Calculated properties

crystal & symmetry & system & functional & density of states effective mass for electrons m$_{de}$ with the HSE06 hybrid functional [m_e] \\
\hline
AlGeTe$_3$ & R$\bar{3}$ & carriers: electrons & HSE06 with spin-orbit coupling where it matters, at 300 K & 1.19 \\